Computed values

## antimony trisulfide [#11], freestanding sheet, 3L
EV93 results
ionization potential: 4.72 eV

## ordered BeSe$_{0.5}$Te$_{0.5}$ [#122], phosphorus substituting for tellurium, 1-in-16 replacement
DFT-LDA results
remark: doubtful: it includes the strain energy of another functional's geometry
substitution energy E$_{sub}$: 1.08 eV

## W5Mo3 [Pmm2], neutral W vacancy (site 1 of 5), 32-atom cell, W-rich
OFR2 results
remark: doubtful: it includes the strain energy of another functional's geometry
formation energy E$_{f}$: 3.47 eV

## SnAuSb [#216]
DFT-LDA results
remark: doubtful
electronic density of states near the Fermi level (within about 0.4 eV): 0.483 states/eV per atom

## CsMoO3 [P21/m], (001) surface, 14.2 Å film
DFT (PBEsol) results
E$_{surf}$: 0.09 J/m^2

## Mo$_{5}$Ta$_{4}$ [#139], zirconium substituting for tantalum, 1-in-12 replacement
OFR2 results
remark: doubtful: it includes the strain energy of another functional's geometry
substitution energy E$_{sub}$: 0.59 eV

## HgSb$_{2}$ [#141], (110) face, 10.3 Å slab
r2SCAN+SOC results
work function: 4.51 eV

## In$_{3}$RhMg$_{2}$ [#51], neutral interstitial magnesium, vs. pure elements, 24 atoms/cell
HSE06 hybrid DFT results
remark: doubtful: it includes the strain energy of another functional's geometry
formation energy E$_{f}$: 1.40 eV

## Nb$_{6}$C$_{3}$N [#146], neutral carbon-site vacancy (site 2 of 3), vs. pure elements, 40 atoms/cell
DFT (PBEsol) results
formation energy E$_{f}$: 1.53 eV

## RuLaGe [#129]
PBEsol+DMFT results
largest persistent d-electron local moment in the paramagnet: 0.057 Bohr magnetons
maximum instantaneous local moment of a d shell: 1.482 Bohr magnetons
m*/m$_{band}$: 1.055

## Ta3Al [Pm-3n]
HSE06 hybrid DFT results
electronic density of states near the Fermi level (within about 0.4 eV): 0.988 states/eV per atom

## SnTaK$_{2}$O$_{6}$ [#225], neutral interstitial tin, calculated in a cell of 30 atoms
r2SCAN meta-GGA results
electronic density of states near the Fermi level (within about 0.4 eV): 0.088 states/eV per atom

## Al$_{2}$InYN$_{4}$ [#82], neutral interstitial oxygen, calculated in a cell of 40 atoms
mBEEF results
calculated widest band gap in the vicinity of the Fermi level: 2.295 eV
calculated E$_{LUMO}$ − E$_{HOMO}$: 2.295 eV

## AlNaP$_{2}$S$_{6}$ [#43], neutral sulfur-site vacancy (site 2 of 3), vs. pure elements, 40 atoms/cell
DFT (PBEsol) results
formation energy E$_{f}$: 1.49 eV

## Cu2ZnSiSTe3 [Cm], Hg substituting for Zn, 1 in 4
DFT (PBEsol) results
substitution energy E$_{sub}$: 0.62 eV

## Hf2NiZnN [P4/nmm], (100) surface, 10.2 Å film
r2SCAN+SOC results
electronic density of states near the Fermi level (within about 0.2 eV): 0.487 states/eV per atom